Within r2SCAN meta-GGA, off-center N on Pt's site in PtAl2 [Fm-3m] (remark: not checked against measurements; a lower pair with a displaced host atom isn't counted) is found to have a formation energy above that of the most favorable N site, at the Pt-rich extreme where the formation energy of a native defect falls to zero of 0.36 eV.
Interstitial nitrogen (N(i)) in Al3Cu2 [P-3m1, no. 164] (with one Cu atom displaced off-site) was studied in RPBE (remark: not checked against measurements; a lower pair with a displaced host atom isn't counted), where its formation energy above that of the most favorable N site, at the Cu-rich extreme where the formation energy of a native defect falls to zero equals 0.00 eV, its formation energy above that of the most favorable N site, at the Al-rich extreme where the formation energy of a native defect falls to zero equals 0.26 eV and its defect formation energy relative to the lowest-energy N site, with chemical potentials halfway between their extremes equals 0.10 eV.
The nitrogen-vacancy pair (N(i)–V(Mo)) in Mo3Al8 [C2/m, no. 12] (empty 2a Mo site, setting with β = 101°) was studied in r2SCAN meta-GGA (remark: not checked against measurements), where its formation energy above that of the most favorable N site, at the Al-rich extreme where the formation energy of a native defect falls to zero equals 0.23 eV, its formation energy above that of the most favorable N site, at the Mo-rich extreme where the formation energy of a native defect falls to zero equals 2.70 eV and its defect formation energy relative to the lowest-energy N site, with chemical potentials halfway between their extremes equals 1.32 eV.
Within r2SCAN meta-GGA, the nitrogen-vacancy pair (N(i)–V(Ag)) in Ag [Fm-3m, no. 225] (remark: not checked against measurements) is found to have a formation energy relative to the most stable N site of 0.73 eV.
Within r2SCAN meta-GGA, the nitrogen-vacancy pair (N(i)–V(Si)) in HfSi2 [Cmcm, no. 63] (4c-site Si vacancy, first neighbor Si at 2.39 Å) (remark: not checked against measurements) is found to have a formation energy above that of the most favorable N site, at the Hf-rich extreme where the formation energy of a native defect falls to zero of 0.00 eV, a formation energy above that of the most favorable N site, at the Si-rich extreme where the formation energy of a native defect falls to zero of 1.42 eV and a defect formation energy relative to the lowest-energy N site, with chemical potentials halfway between their extremes of 0.04 eV.
Within DFT (PBEsol), the nitrogen-vacancy pair (N(i)–V(Y)) in YAl3 [P63/mmc, no. 194] (remark: not checked against measurements; only metastable, as the same atoms are lower as a pair) is found to have a formation energy above that of the most favorable N site, at the Al-rich extreme where the formation energy of a native defect falls to zero of 0.84 eV, a formation energy above that of the most favorable N site, at the Y-rich extreme where the formation energy of a native defect falls to zero of 3.89 eV and a defect formation energy relative to the lowest-energy N site, with chemical potentials halfway between their extremes of 2.36 eV.